First-principles data

ZnSe (F-43m) (in tension along [110], other stresses relaxed) was studied in DFT-r2SCAN, where its distance between the Zn-Se neighbours that the load stretches most (at 12.5% tensile strain) equals 2.560 Å, its distance between the Zn-Se neighbours that the load stretches most (at 15% tensile strain) equals 2.587 Å, its distance between the Zn-Se neighbours that the load stretches most (at 17.5% tensile strain) equals 2.615 Å, its distance between the Zn-Se neighbours that the load stretches most (at 20% tensile strain) equals 2.644 Å, its distance between the Zn-Se neighbours that the load stretches most (at 22.5% tensile strain) equals 2.673 Å and its distance between the Zn-Se neighbours that the load stretches most (at 25% tensile strain) equals 2.704 Å.